Calculated properties

When the (110) facet of triclinic CaGe2O5 (2 O termination above O, from the bulk band edges) is calculated with r²SCAN, the EA is 3.74 eV.

We ran r2SCAN with HSE06 band edges on a phosphorus monovacancy in cubic Ga4AsP3 in P-43m (in the growth environment that most promotes this defect) and found that its charge-state +3 formation energy (E_F at the VB maximum) is 1.77 eV, its charge-state +2 formation energy (E_F at the VB maximum) is 1.99 eV, its charge-state +1 formation energy (E_F at the VB maximum) is 1.90 eV, its charge-state 0 formation energy (E_F at the VB maximum) is 2.84 eV, its charge-state -1 formation energy (E_F at the VB maximum) is 3.43 eV and its charge-state -2 formation energy (E_F at the VB maximum) is 5.44 eV.

When Al on Ti's site in Ca2ZrTiSi2O10 in P-1 is calculated with HSE06, the (+/0) level relative to the valence band maximum is 1.18 eV, the donor ionization energy (+/0) is 3.83 eV, the acceptor ionization energy (0/−) is 1.30 eV and the (0/−) level's depth below the conduction band minimum is 3.72 eV.

When a sulfur monovacancy in bulk Janus 2H-molybdenum sulfide selenide (in the growth environment that most promotes this defect) is calculated with r2SCAN+rVV10 with HSE06 band edges, the charge-state 0 formation energy (E_F at the VB maximum) is 1.88 eV, the charge-state -1 formation energy (E_F at the VB maximum) is 2.88 eV and the charge-state -2 formation energy (E_F at the VB maximum) is 4.46 eV.

We ran HSE06 on P(i) diffusion in aluminum nitride (wurtzite, q = -1) (remark: this method missed its lab check) and found that its ΔE_m for three-dimensional migration is 1.44 eV.

When In on Zn's site in ZnAlSbTe in R3m (in the growth that favours it most) is calculated with r2SCAN+rVV10 with HSE06 band edges, the formation energy with the Fermi level at midgap is 0.57 eV.

When the (101) facet of tetragonal SrCo2Ge2 in I4/mmm (Ge termination above Co) is calculated with r²SCAN, the sphere-integrated magnetisation of the outermost cobalt atoms is 1.56 μ_B.

We ran r2SCAN+rVV10 on the (001) facet of monoclinic Cs(NH3)OH in P21/c (H (out of CsH2) termination above H, N, a half-occupied layer of H, N, H, Cs, a half-occupied layer of H, H, CsH (out of CsH2) and H, from the bulk band edges) and found that its EA is -0.42 eV.